Crystal & System & Theory & Remark & Result \\
\hline
octafluorocyclobutane adsorbed on GaN(0001), with OH on three in four of the top Ga atoms and H2O on the rest & non-dissociative adsorption, θ = 0.95 nm⁻² & rev-vdW-DF2//r2SCAN+rVV10 & not checked against measurements; the slab has an unscreened polarization field; the surface is metastable, as it has a lower form & adsorption energy, defined as E(adsorbate/surface) − E(surface) − E(free adsorbate) -0.27 eV \\
HNMe2 adsorbed on zinc-blende ZnS(110), with one H2S for each top Zn, a third of them split into SH and H & non-dissociative adsorption, θ = 0.82 nm⁻² & HSE06-D3//r2SCAN+rVV10 & not checked against measurements; the surface is metastable, as it has a lower form; at best metastable, as a reacted form is lower in r2SCAN+rVV10 & adsorption energy, defined as E(adsorbate/surface) − E(surface) − E(free adsorbate) -0.47 eV \\
Ta(NMe2)5 adsorbed on α-cristobalite SiO2(101) with 4.9 F per nm² & non-dissociative adsorption, θ = 0.61 nm⁻² & RPBE-D3//r2SCAN+rVV10 & not checked against measurements & adsorption energy, defined as E(adsorbate/surface) − E(surface) − E(free adsorbate) -0.60 eV \\
HF adsorption on the Ru/Si-terminated CsCl-type RuSi(110) surface bearing 12.3 F per nm² & slab cell with a surface area of 0.97 nm² & RPBE//rev-vdW-DF2 & the same calculation in rev-vdW-DF2 missed its lab check on clean surfaces; the surface itself rearranges; the layer rearranges into a lower form than its reference; the layer has a lower arrangement that the search missed; may include a further rebuilding of the surface & energy of adsorption (negative = exothermic) 0.25 eV; adsorption energy difference from the bare surface (positive if weaker) 0.30 eV \\
HNMe2 adsorbed on bare GaP(110) & coverage 0.80 per nm², intact & rev-vdW-DF2//r2SCAN+rVV10 & the same calculation in r2SCAN+rVV10 missed its lab check & adsorption energy, defined as E(adsorbate/surface) − E(surface) − E(free adsorbate) -1.43 eV \\
SiH2I2 adsorbed on Si-terminated C54-TiSi2(111) precovered with 8.8 Br per nm² & 1.36 nm² cell & r2SCAN+rVV10//rev-vdW-DF2 & the same calculation in rev-vdW-DF2 missed its lab check on clean surfaces; the surface itself rearranges; the layer rearranges into a lower form than its reference; the layer has a lower arrangement that the search missed; the search may have missed a lower arrangement of the layer; may include a further rebuilding of the surface; the layer is metastable & energy of adsorption (negative = exothermic) -0.43 eV \\
SiH3(NMe2) adsorbed on Si(111), with one F on each top Si atom & non-dissociative adsorption, θ = 0.87 nm⁻² & HSE06-D3//r2SCAN+rVV10 & not checked against measurements; an idealized termination & adsorption energy, defined as E(adsorbate/surface) − E(surface) − E(free adsorbate) -0.43 eV \\
hexafluorobutadiene adsorbed on a free monolayer of WS2 & non-dissociative adsorption, θ = 0.72 nm⁻² & r2SCAN+rVV10 & not checked against measurements & adsorption energy, defined as E(adsorbate/surface) − E(surface) − E(free adsorbate) -0.46 eV \\
SiMe2(NMe2)2 adsorbed on bare InP(110) & coverage 0.68 per nm², intact & RPBE-D3//r2SCAN+rVV10 & the same calculation in r2SCAN+rVV10 missed its lab check & adsorption energy, defined as E(adsorbate/surface) − E(surface) − E(free adsorbate) -0.95 eV \\
Al(CH3)3 adsorbed on Al-terminated θ-CuAl2(001) precovered with 2.2 Me-amd per nm² & 1.83 nm² cell, Me-amd: N,N'-dimethylacetamidinate & rev-vdW-DF2 & this method missed its lab check on clean surfaces; the layer has a lower arrangement that the search missed & energy of adsorption (negative = exothermic) -1.13 eV \\
SiH(CH3)3 adsorbed on Mo(110) precovered with 5.3 I per nm² & 1.12 nm² cell & RPBE//rev-vdW-DF2 & the same calculation in rev-vdW-DF2 missed its lab check on clean surfaces & energy of adsorption (negative = exothermic) 0.19 eV \\
ZrCl4 adsorbed on the bare (110) facet of Cu & non-dissociative adsorption, θ = 0.93 nm⁻² & vdW-DF2 & the same calculation in r2SCAN+rVV10 missed its lab check & adsorption energy, defined as E(adsorbate/surface) − E(surface) − E(free adsorbate) -0.87 eV \\
Ru(PF3)5 adsorbed on H-precovered Ru(0001) with 7.5 H atoms per nm² & slab cell with a surface area of 1.59 nm² & r2SCAN+rVV10//rev-vdW-DF2 & the same calculation in rev-vdW-DF2 missed its lab check on clean surfaces & energy of adsorption (negative = exothermic) -0.82 eV; adsorption energy difference from the bare surface (positive if weaker) -0.03 eV \\
Ni(dmap)2 adsorbed on Al/Ni-terminated NiAl(110) precovered with 1.8 CH3CH(CH2)CH3 per nm² & 1.64 nm² cell, dmap: 1-dimethylamino-2-propoxide & r2SCAN+rVV10//rev-vdW-DF2 & the same calculation in rev-vdW-DF2 missed its lab check on clean surfaces & energy of adsorption (negative = exothermic) -2.42 eV; adsorption energy difference from the bare surface (positive if weaker) 0.08 eV \\
CH3C(CH3)NH* on Hf/N-terminated HfN(100) & - & optB88-vdW//rev-vdW-DF2 & the same calculation in rev-vdW-DF2 missed its lab check & energy of adsorption (negative = exothermic) -1.99 eV; formation energy taking CH4(g), NH3(g) and H2(g) as reference states 1.10 eV \\
C2H4 on hydroxylated wurtzite ZnO(0001) (5.6 bridging OH/nm²) & non-dissociative adsorption, θ = 0.92 nm⁻² & RPBE-D3//r2SCAN+rVV10 & not checked against measurements; the slab has an unscreened polarization field; a bond of the surface opens & adsorption energy, defined as E(adsorbate/surface) − E(surface) − E(free adsorbate) -0.83 eV \\
Sn(NMe2)4 adsorbed on amorphous HfO2 with 6.7 F per nm² & non-dissociative adsorption, θ = 0.84 nm⁻² & rev-vdW-DF2//r2SCAN+rVV10 & not checked against measurements; one small patch, and a learned potential made the glass; the surface is metastable, as it has a lower form & adsorption energy, defined as E(adsorbate/surface) − E(surface) − E(free adsorbate) -2.41 eV \\
Si2H6 adsorbed on Co/Si-terminated CoSi(100) precovered with 1.9 ethylcyclopentadienyl groups per square nanometre & slab cell with a surface area of 1.56 nm² & rev-vdW-DF2 & this method missed its lab check on clean surfaces; it may split as it lands & energy of adsorption (negative = exothermic) -2.39 eV \\
SiMe4 adsorbed on bare TiN(111), ending in Ti & coverage 1.08 per nm², intact & r2SCAN+rVV10 & this method missed its lab check; the slab's magnetism is unchecked; the slab's magnetism is probably much exaggerated; at best metastable, as a reacted form is lower in r2SCAN+rVV10 & adsorption energy, defined as E(adsorbate/surface) − E(surface) − E(free adsorbate) -0.72 eV \\
SiH2Cl2 adsorbed on Si-terminated PtSi(011) (axes b < a < c) precovered with 4.4 PF3 per nm² & slab cell with a surface area of 1.58 nm² & optB88-vdW//rev-vdW-DF2 & the same calculation in rev-vdW-DF2 missed its lab check on clean surfaces; the layer has a lower arrangement that the search missed; the search may have missed a lower arrangement of the layer & energy of adsorption (negative = exothermic) -0.37 eV; adsorption energy difference from the bare surface (positive if weaker) 0.09 eV \\
CO2 on an initially clean (110) surface of GaAs & non-dissociative adsorption, θ = 0.74 nm⁻² & ωB97M-V//r2SCAN+rVV10 & the same calculation in r2SCAN+rVV10 missed its lab check & adsorption energy, defined as E(adsorbate/surface) − E(surface) − E(free adsorbate) -0.35 eV \\
CoCp2 adsorbed on Al/Co-terminated CoAl(110) & - & RPBE//rev-vdW-DF2 & the same calculation in rev-vdW-DF2 missed its lab check; the program warned about an electronic state & energy of adsorption (negative = exothermic) 0.12 eV \\
CH3* on CO-precovered Ir(111), 3.9 CO nm⁻² & slab cell with a surface area of 1.03 nm² & rev-vdW-DF2 & this method missed its lab check on clean surfaces & energy of adsorption (negative = exothermic) -2.03 eV; adsorption energy difference from the bare surface (positive if weaker) 0.19 eV \\
WCl5 adsorbed on hydroxylated bixbyite Y2O3(111), with 3.1 bridging OH per nm² & coverage 0.52 per nm², intact & ωB97M-V//r2SCAN+rVV10 & not checked against measurements; at best metastable, as a reacted form is lower in r2SCAN+rVV10; a bond of the surface opens & adsorption energy, defined as E(adsorbate/surface) − E(surface) − E(free adsorbate) -4.29 eV \\